At the r2SCAN ΔSCF on r2SCAN+rVV10 geometries level, a surface Ga atom (bonded to 3 N, and to S of the adsorbate; 1.8 Å below the adsorbate-free surface's top heavy atom) beside the adsorbed product of the step NH2* + H2S → SH* + NH3 on GaN(10-10), with one NH2 on each top Ga and one H on each top N (coverage 1.01 per nm²) (remark: its lab check passed, but had no case like this; its calibration, in a metal, may not carry over; the product may have lower forms) shows a Ga 2p3/2 binding energy (referenced to the vacuum level of the adsorbate-free surface, calibrated to one measured line) of 1121.31 eV.